{"compound": "Sr3Zn8Ga3", "space_group": "P-1", "method": "HSE06", "D(E) averaged from about 0.4 eV below to about 0.4 eV above E_F [states/eV per atom]": 0.344}